Simulation summary

L12 YAl3 [Pm-3m]
functional: r2SCAN
density of states within about 0.4 eV of the Fermi level: 0.287 states/eV per atom

KIr4O8 [I4/m], F substituting for O (site 2 of 2), 6.25% F
functional: PBE
density of states within about 0.4 eV of the Fermi level: 0.484 states/eV per atom

fcc Ti, neutral B_i, 27-atom supercell
functional: PBE
density of states within about 0.4 eV of the Fermi level: 1.548 states/eV per atom

monoclinic Si6CSnGe4 [Cm]
functional: PBE
density of states within about 0.4 eV of the Fermi level: 0.126 states/eV per atom

C15 ZrZn2 [Fd-3m], Ag_Zn, sublattice concentration 1/16
functional: r2SCAN
remark: doubtful
density of states within about 0.4 eV of the Fermi level: 0.939 states/eV per atom

hexagonal MoSiC2 [P63mc], Al_Si, sublattice concentration 1/8
functional: r2SCAN
density of states within about 0.4 eV of the Fermi level: 0.407 states/eV per atom

rock-salt NbC, O_C, sublattice concentration 1/16
functional: LDA
density of states within about 0.4 eV of the Fermi level: 0.340 states/eV per atom

hexagonal MgPb2 [P-6m2], Bi_Pb (next to 6 Mg and 6 Pb), sublattice concentration 1/16
functional: r2SCAN
remark: doubtful
density of states within about 0.4 eV of the Fermi level: 0.409 states/eV per atom